{"formula": "monoclinic zirconium(IV) oxide", "sg": "P21/c, monoclinic", "case": "neutral missing oxygen atom (4-fold site), O-rich limit, 24-atom supercell", "xc": "GGA-PBEsol", "remark": "doubtful: it includes the strain energy of another functional's geometry", "energy of formation [eV]": 6.25}
{"formula": "ordered Ge0.5Si2.5N4", "sg": "I-4, tetragonal", "case": "neutral missing silicon atom (site 1 of 2), 28-atom supercell, referenced to the pure elements", "xc": "RPBE", "remark": "doubtful: it includes the strain energy of another functional's geometry", "energy of formation [eV]": 9.47}
{"formula": "Ba1 Ga1 Pt1 Zn1", "sg": "R3m, rhombohedral", "case": "neutral missing gallium atom, 32-atom supercell, referenced to the pure elements", "xc": "PET-OMAD-S (machine-learned potential)", "energy of formation [eV]": 1.63}
{"formula": "mercury(II) sulfide (HgS)", "sg": "P63mc, hexagonal", "case": "neutral missing mercury atom (site 3 of 3), S-rich limit, 36-atom supercell", "xc": "PBE+D4", "remark": "doubtful: it includes the strain energy of another functional's geometry", "energy of formation [eV]": 2.28}